formula & space group & case & functional & formation energy [eV per atom] & experiment \\
\hline
monoclinic Fe1 Mg1 N4 Si2 & P2$_1$ & - & r²SCAN & -1.04 & - \\
NiAs-type MgS & P63/mmc & - & HSE & -1.56 & MgS (rock-salt, Fm-3m): formation enthalpy -351 kJ/mol (298 K) \\
rhombohedral Be17 Nb2 & R$\bar{3}$m & - & r2SCAN-L & -0.21 & - \\
triclinic As6 S5 & P1 & spin-unpolarized & r2SCAN+rVV10 & -0.11 & - \\
cubic Ag1 As1 S3 Sr1 & P2$_1$3 & - & r²SCAN & -0.96 & - \\
orthorhombic Os1 Ru2 W1 & Cmcm & - & r²SCAN & -0.05 & - \\
Ca2AuO2Cl & R-3m & - & r²SCAN & -2.36 & - \\
tetragonal ordered Cd$_{0.25}$Zn$_{0.75}$BeSe$_2$ & P$\bar{4}$2m & - & r²SCAN & -0.84 & - \\
orthorhombic B2 Ca1 Fe1 & Pnma & - & r²SCAN & -0.14 & - \\
Zn6Si5O16 & I-43m & - & r²SCAN & -2.36 & - \\
orthorhombic Al5 N12 Zr16 & Pmma & - & r²SCAN & -1.54 & - \\
GdMg15PSe15 & I4mm & - & r²SCAN & -1.31 & - \\